Simulation summary

crystal & symmetry & system & theory & remark & result \\
\hline
TiNbMo2 & P2/m & - & PBEsol & - & mean distance d$_{avg}$ of the 8 nearest atoms from the Ti site 2.742 Å \\
Y6MoO12 & R-3 & - & PBE & doubtful & directional harmonic mean hole mass ⟨1/m$_{h}$*⟩⁻¹ 2.418 m_e \\
HfSiN2O & Cc & - & PBEsol & - & Debye temperature Θ$_{D}$ from the average sound velocity 414.3 K \\
TiGeO4 & Cmmm & at 2.5 GPa & PBEsol & doubtful & low-frequency dielectric constant 55.0 \\
chalcopyrite beryllium silicon nitride & I-42d & under uniaxial strain of +2.4% in the [001] direction, other dimensions fixed & PBE0@PBE & - & calculated energy band gap 5.51 eV \\
rhombohedral B1 N2 Sb1 & R3m & (0001) plane strained biaxially by -2.4%, remaining dimensions unchanged & PBEsol & - & mean distance to the closest neighbouring atom 1.715 Å; shortest B nearest-neighbour distance 1.536 Å; longest B bond length in the first coordination shell 1.673 Å \\
Mo1 Se3 Te1 W1 & - & 2D sheet, in-plane uniaxial ε = +0.75%, ⊥ shortest lattice translation & Stillinger-Weber (force field) & - & strain energy per atom 0.593 meV/atom; 2D uniaxial stress σ (positive in tension) 0.775 N/m \\
tetragonal ordered Ge$_{0.5}$Si$_{0.5}$S$_{2}$ & I-4 & +3% uniaxial strain parallel to [001] & PBE+D3 & - & volume 22.9 Å³ per atom \\
orthorhombic barium strontium titanium oxide Ba$_{2}$SrTi$_{3}$O$_{9}$ & Amm2 & - & PBEsol & - & volume 12.4 Å³ per atom \\
rhombohedral lithium silver oxide LiAgO & R3m & - & PBE & - & density of states within about 0.4 eV of the Fermi energy 0.474 states/eV per atom \\
hexagonal C3 N8 Sn3 & P-6 & pressure: 10 GPa & HSE06@PBE & - & calculated smallest direct gap 1.574 eV \\
SnGeSb4S8 & R-3m & - & rVV10 & - & E$_{f}$ -0.40 eV per atom \\